Computed values

Within PBE, CoNi3Si8 (C2/m) (+1.5% biaxial strain in the (010) plane, other dimensions held) is found to have an average nearest-neighbour interatomic distance of 2.348 Å, a smallest first-neighbour distance of silicon of 2.340 Å and a maximum first-shell Si–neighbour separation r_max of 2.737 Å.